Simulation summary

According to N12-SX, La2LiO3H(010) surface (Immm) (9.3 Å slab) has a calculated band-gap energy of 2.92 eV. At the r2SCAN level, a Si_P center in ScBaP2O8 (P-3m1) (substituted fraction x = 1/6) shows an energy of substitution of 1.99 eV. According to PBEsol, the (11-20) surface of Ti4GaC2S (P-6m2) (6.2 Å film) has a work function of 3.50 eV. According to r2SCAN, Ga3P2As (C2/m) has a ΔEf of -0.34 eV atom⁻¹. At the r2SCAN level, a Pb_Nb center (14-fold site) in VNb3Ta4 (P4/mmm) (substituted fraction x = 1/12) shows a unit-cell parameter a of 3.279 Å, a lattice constant c of 13.13 Å, an average of the 14 shortest interatomic distances from the doping site of 3.106 Å and a volume change per atom of 0.996 %. According to MACE-MPA-0 (machine-learned potential), the (110) surface of Ba2Sn3O8 (C2/m) (5.7 Å film) has a specific surface energy of 0.76 J/m². According to r²SCAN+SOC, the (010) surface of Rh5Sn (Cmmm) (11.6 Å film) (remark: doubtful: it includes the strain energy of another functional's geometry) has a specific surface energy of 2.61 J/m². At the rVV10 level, a neutral V_S center (next to 2 Cd and 3 Pb) in CdPb3S4 (Imm2) (24-atom cell, chemical potentials of the pure elements) shows a defect formation enthalpy ΔHf of 2.36 eV.